Simulation summary

With DFT-r2SCAN, we obtain for Ca3SO5 in Imm2 a shear modulus (VRH average) of 36.43 GPa, a VRH Young's modulus of 94.46 GPa, a Hill-averaged Poisson ratio of 0.296, an aggregate compressional wave velocity VP of 6.493 km/s, a S-wave velocity of the polycrystalline material of 3.493 km/s and a Debye temperature (elastic) of 477.8 K.

With DFT-PBEsol, we obtain for Ca3Ba3As4P2 in R32 a shear modulus (VRH average) of 25.11 GPa, a VRH Young's modulus of 63.40 GPa, an ω_max(Γ) of the simulation cell of 303.2 1/cm, a mixing energy relative to BaCaAs2 and BaCaP2 in the P-6m2 structure of 8.057 meV/atom, a Hill-averaged Poisson ratio of 0.262 and an aggregate compressional wave velocity VP of 4.318 km/s.

Calculations on Nb2Ti3C2N3 in I4/mmm with PET-OMAD-S (machine-learned potential) yield a shear modulus (VRH average) of 150.1 GPa, a VRH Young's modulus of 379.6 GPa, an elastic stiffness coefficient c11 of 463.8 GPa, an elastic stiffness coefficient c12 of 230.9 GPa, an elastic stiffness coefficient c13 of 115.8 GPa and an elastic stiffness coefficient c33 of 564.5 GPa.

Calculations on Rh2Cu3Ni3Pd4 in I4/mmm with PET-OMat-S (machine-learned potential) yield a shear modulus (VRH average) of 63.12 GPa, a VRH Young's modulus of 168.5 GPa, an ω_max(Γ) of the simulation cell of 242.4 1/cm, a mixing energy relative to RhNi3Pd2 and RhCu3Pd2 in the P4/mmm structure of 2.844 meV/atom, a Hill-averaged Poisson ratio of 0.335 and an aggregate compressional wave velocity VP of 4.931 km/s.

Calculations on SnCd2SeS3 in P1 with PET-OMAD-S (machine-learned potential) yield a shear modulus (VRH average) of 15.33 GPa, a VRH Young's modulus of 39.09 GPa, an ω_max(Γ) of the simulation cell of 331.9 1/cm, a mixing energy relative to Cd2SnSe4 and Cd2SnS4 in the I-4 structure of 1.062 meV/atom, a Hill-averaged Poisson ratio of 0.276 and an aggregate compressional wave velocity VP of 3.203 km/s.

With SevenNet-0 (machine-learned potential), we obtain for Pd2Co2Ni2SiGe2 in Pm a shear modulus (VRH average) of 38.97 GPa, a VRH Young's modulus of 108.8 GPa, an ω_max(Γ) of the simulation cell of 358.8 1/cm, a mixing energy relative to Pd2Co2Ni2Ge3 and Pd2Co2Ni2Si3 in the Amm2 structure of 2.861 meV/atom, a Hill-averaged Poisson ratio of 0.396 and an aggregate compressional wave velocity VP of 5.045 km/s.

Calculations on Al3Ti3Zr2 in F222 with MACE-MPA-0 (machine-learned potential) yield a shear modulus (VRH average) of 46.46 GPa, a VRH Young's modulus of 122.5 GPa, an ω_max(Γ) of the simulation cell of 272.3 1/cm, a mixing energy relative to Ti5Al3 and Zr5Al3 in the Fmmm structure of 13.31 meV/atom, a Hill-averaged Poisson ratio of 0.318 and an aggregate compressional wave velocity VP of 6.116 km/s.

Calculations on Pd3RuSi3Ge in Pm with PET-MAD-S 1.6 (machine-learned potential) yield a shear modulus (VRH average) of 63.29 GPa, a VRH Young's modulus of 166.0 GPa, an ω_max(Γ) of the simulation cell of 376.7 1/cm, a mixing energy relative to RuPd3Ge4 and RuPd3Si4 in the Pm structure of 20.68 meV/atom, a Hill-averaged Poisson ratio of 0.311 and an aggregate compressional wave velocity VP of 5.323 km/s.

Calculations on RhIr3Hf4As4 in P-43m with DFT-PBEsol yield a shear modulus (VRH average) of 62.62 GPa, a VRH Young's modulus of 167.9 GPa, an ω_max(Γ) of the simulation cell of 217.2 1/cm, a mixing energy relative to HfRhAs and HfIrAs in the F-43m structure of 0.495 meV/atom, a Hill-averaged Poisson ratio of 0.340 and an aggregate compressional wave velocity VP of 4.516 km/s.

With PET-OMat-S (machine-learned potential), we obtain for CoIrLa6 in R-3 a shear modulus (VRH average) of 11.79 GPa, a VRH Young's modulus of 31.77 GPa, an elastic stiffness coefficient c11 of 48.98 GPa, an elastic stiffness coefficient c12 of 26.16 GPa, an elastic stiffness coefficient c13 of 26.30 GPa and an elastic stiffness coefficient c33 of 57.49 GPa.

With MACE-MPA-0 (machine-learned potential), we obtain for Mn3V2Ta in P4/mmm a shear modulus (VRH average) of 85.47 GPa, a VRH Young's modulus of 230.0 GPa, an elastic stiffness coefficient c11 of 430.1 GPa, an elastic stiffness coefficient c12 of 132.0 GPa, an elastic stiffness coefficient c13 of 177.2 GPa and an elastic stiffness coefficient c33 of 396.2 GPa.

With PET-MAD-S 1.6 (machine-learned potential), we obtain for cubic antiperovskite Sr3NBi a shear modulus (VRH average) of 36.56 GPa, a VRH Young's modulus of 86.42 GPa, an elastic stiffness coefficient c11 of 93.96 GPa, an elastic stiffness coefficient c12 of 20.91 GPa, an elastic stiffness coefficient c44 of 36.58 GPa and a Hill-averaged Poisson ratio of 0.182.

With PET-OMat-S (machine-learned potential), we obtain for SnPbRb2GeSe4 in Cm a shear modulus (VRH average) of 9.26 GPa, a VRH Young's modulus of 23.88 GPa, an ω_max(Γ) of the simulation cell of 213.8 1/cm, a mixing energy relative to Rb2PbSn2Se4 and Rb2PbGe2Se4 in the C2/m structure of -2.112 meV/atom, a Hill-averaged Poisson ratio of 0.290 and an aggregate compressional wave velocity VP of 2.504 km/s.

With MACE-MPA-0 (machine-learned potential), we obtain for Zn5La4Ca in P4/mmm a shear modulus (VRH average) of 21.71 GPa, a VRH Young's modulus of 54.92 GPa, an elastic stiffness coefficient c11 of 57.98 GPa, an elastic stiffness coefficient c12 of 29.03 GPa, an elastic stiffness coefficient c13 of 29.04 GPa and an elastic stiffness coefficient c33 of 60.39 GPa.

With GFN1-xTB (tight binding), we obtain for zirconium(IV) sulfide (ZrS2) in Fd-3m a shear modulus (VRH average) of 13.73 GPa, a VRH Young's modulus of 35.02 GPa, an elastic stiffness coefficient c11 of 36.28 GPa, an elastic stiffness coefficient c12 of 20.87 GPa, an elastic stiffness coefficient c44 of 20.20 GPa and a Hill-averaged Poisson ratio of 0.276.

Calculations on BiScSb2Se6 in Cm with MACE-MPA-0+D3(BJ) (machine-learned potential) yield a shear modulus (VRH average) of 18.28 GPa, a VRH Young's modulus of 46.72 GPa and a Hill-averaged Poisson ratio of 0.278.

Calculations on Zn3Cd4MgS8 in P3m1 with PET-OMat-S (machine-learned potential) yield a shear modulus (VRH average) of 21.62 GPa, a VRH Young's modulus of 57.61 GPa, an elastic stiffness coefficient c11 of 84.94 GPa, an elastic stiffness coefficient c12 of 44.09 GPa, an elastic stiffness coefficient c13 of 38.37 GPa and an elastic stiffness coefficient c33 of 105.2 GPa.

Calculations on ordered In0.8Al0.2N in Cm with DFT-PBEsol yield a shear modulus (VRH average) of 61.95 GPa, a VRH Young's modulus of 162.8 GPa, a Hill-averaged Poisson ratio of 0.314, an empirically estimated Vickers hardness of 9.354 GPa, an aggregate compressional wave velocity VP of 5.958 km/s and a S-wave velocity of the polycrystalline material of 3.100 km/s.

Calculations on Ga4InAgTe8 in C2 with PET-MAD-S 1.6 (machine-learned potential) yield a shear modulus (VRH average) of 17.60 GPa, a VRH Young's modulus of 43.96 GPa and a Hill-averaged Poisson ratio of 0.249.

Calculations on Mn2LiNaCl6 in R3 with DFT (LDA) yield a shear modulus (VRH average) of 14.93 GPa, a VRH Young's modulus of 39.70 GPa, an ω_max(Γ) of the simulation cell of 264.4 1/cm, a maximum atom-resolved spin moment of 4.370 μ_B, a magnetocrystalline anisotropy energy E_MCA (positive favors an easy axis) of 0.004 meV/atom and a MAE density (easy axis if positive) of 0.029 MJ/m³.

With PET-OMat-S (machine-learned potential), we obtain for Zr4GeC2As in P-6m2 a shear modulus (VRH average) of 84.13 GPa, a VRH Young's modulus of 211.6 GPa, an elastic stiffness coefficient c11 of 234.9 GPa, an elastic stiffness coefficient c12 of 91.66 GPa, an elastic stiffness coefficient c13 of 103.3 GPa and an elastic stiffness coefficient c33 of 244.5 GPa.

With PET-OMAD-S (machine-learned potential), we obtain for Al3InBAs5 in R3m a shear modulus (VRH average) of 34.57 GPa, a VRH Young's modulus of 89.05 GPa, an elastic stiffness coefficient c11 of 114.9 GPa, an elastic stiffness coefficient c12 of 47.56 GPa, an elastic stiffness coefficient c13 of 38.66 GPa and an elastic stiffness coefficient c33 of 153.9 GPa.

With PET-MAD-S 1.6 (machine-learned potential), we obtain for Mg3SeTe2 in Cc a shear modulus (VRH average) of 14.76 GPa, a VRH Young's modulus of 39.36 GPa, a Hill-averaged Poisson ratio of 0.333, an aggregate compressional wave velocity VP of 4.032 km/s, a S-wave velocity of the polycrystalline material of 2.018 km/s and a Debye temperature (elastic) of 214.4 K.

With PET-MAD-S 1.6 (machine-learned potential), we obtain for LaAu2Zn2 in I4/mmm a shear modulus (VRH average) of 14.40 GPa, a VRH Young's modulus of 41.00 GPa, an elastic stiffness coefficient c11 of 95.49 GPa, an elastic stiffness coefficient c12 of 88.69 GPa, an elastic stiffness coefficient c13 of 81.37 GPa and an elastic stiffness coefficient c33 of 116.2 GPa.

Calculations on Mo4PrLaSi4C2 in I4/mmm with PET-OMat-S (machine-learned potential) yield a shear modulus (VRH average) of 93.36 GPa, a VRH Young's modulus of 235.0 GPa, an ω_max(Γ) of the simulation cell of 668.6 1/cm, a mixing energy relative to LaMo2Si2C and PrMo2Si2C in the P4/mmm structure of -0.242 meV/atom, a Hill-averaged Poisson ratio of 0.259 and an aggregate compressional wave velocity VP of 6.508 km/s.

Calculations on ZnAg2Pd2 in I4/mmm with PET-OMAD-S (machine-learned potential) yield a shear modulus (VRH average) of 50.30 GPa, a VRH Young's modulus of 134.8 GPa, an elastic stiffness coefficient c11 of 197.5 GPa, an elastic stiffness coefficient c12 of 97.47 GPa, an elastic stiffness coefficient c13 of 126.8 GPa and an elastic stiffness coefficient c33 of 169.9 GPa.

Calculations on IrPbKH6 in P3m1 with DFT-PBEsol yield a shear modulus (VRH average) of 9.38 GPa, a VRH Young's modulus of 24.10 GPa, an elastic stiffness coefficient c11 of 56.36 GPa and an elastic stiffness coefficient c12 of 20.28 GPa.

Calculations on HgMg3Se2Te2 in Amm2 with MACE-MPA-0 (machine-learned potential) yield a shear modulus (VRH average) of 14.81 GPa, a VRH Young's modulus of 39.39 GPa, a Hill-averaged Poisson ratio of 0.330, an aggregate compressional wave velocity VP of 3.587 km/s, a S-wave velocity of the polycrystalline material of 1.808 km/s and a Debye temperature (elastic) of 191.2 K.

With PET-OMAD-S (machine-learned potential), we obtain for Mo2W3Ge2Si8 in C2/m a shear modulus (VRH average) of 158.7 GPa, a VRH Young's modulus of 378.1 GPa, a Hill-averaged Poisson ratio of 0.192, an aggregate compressional wave velocity VP of 6.785 km/s, a S-wave velocity of the polycrystalline material of 4.191 km/s and a Debye temperature (elastic) of 575.9 K.

Calculations on Co2AgCu3Ca4O4S4 in C222 with MACE-MPA-0 (machine-learned potential) (remark: doubtful: it relaxed to a cell whose proportions differ from the given one's by over 8%) yield a shear modulus (VRH average) of 28.36 GPa, a VRH Young's modulus of 76.14 GPa, an ω_max(Γ) of the simulation cell of 519.6 1/cm, a mixing energy relative to Ca2Cu2CoO2S2 and Ca2Ag2CoO2S2 in the I4/mmm structure of 9.663 meV/atom, a Hill-averaged Poisson ratio of 0.342 and an aggregate compressional wave velocity VP of 4.993 km/s.

Calculations on OsCs2O4 in I-42m with DFT-r2SCAN yield a shear modulus (VRH average) of 2.83 GPa, a VRH Young's modulus of 7.98 GPa, an elastic stiffness coefficient c11 of 25.22 GPa, an elastic stiffness coefficient c12 of 12.03 GPa, an elastic stiffness coefficient c13 of 11.02 GPa and an elastic stiffness coefficient c33 of 17.58 GPa.

Calculations on Ba2Hf2ZrO8 in C2/m with DFT-PBEsol yield a shear modulus (VRH average) of 42.30 GPa, a VRH Young's modulus of 112.8 GPa, a mixing energy relative to Ba2Hf3O8 and Ba2Zr3O8 in the C2/m structure of 3.985 meV/atom, a Hill-averaged Poisson ratio of 0.333, an aggregate compressional wave velocity VP of 5.003 km/s and a S-wave velocity of the polycrystalline material of 2.504 km/s.